DFT results

| Crystal | Symmetry | Functional | Elastic stiffness c11 [GPa] | Elastic stiffness c12 [GPa] | Elastic stiffness c13 [GPa] | Elastic stiffness c33 [GPa] | Elastic stiffness c44 [GPa] |
|---|---|---|---|---|---|---|---|
| Nb5Cr | P4/mmm | MACE-MPA-0 (machine-learned potential) | 280.4 | 142.6 | 126.6 | 278.1 | -7.70 |